First-principles data

Formula, Space group, Functional, Remark, Result
Zr2N, "R-3m, #166", PET-OMAD-S (machine-learned potential), -, G_H 36.05 GPa; modulus of elasticity (Hill average) 99.60 GPa; c11 240.7 GPa; c12 90.36 GPa; c13 78.71 GPa; c33 285.8 GPa
InB3N4, "P-43m, #215", GFN1-xTB (tight binding), -, bulk elastic modulus 249 GPa
BaSrGa2Sn2, P4mm, SevenNet-0 (machine-learned potential), -, bulk elastic modulus 33 GPa
CsRb2LaI6, "R3, #146", r2SCAN, doubtful: two programs disagree under PBEsol, computed E_g^dir 3.713 eV